First-principles data

Compound; Space group; experimental value; Method; Electronic band gap at 300 K from the r2SCAN+rVV10 functional [eV]
In₂S₃; Cc; In2S3 (I41/amd): band gap = 2.1 eV; r2SCAN meta-GGA; 1.20
ZnIn₂Se₃S; P1; -; r2SCAN meta-GGA; 1.36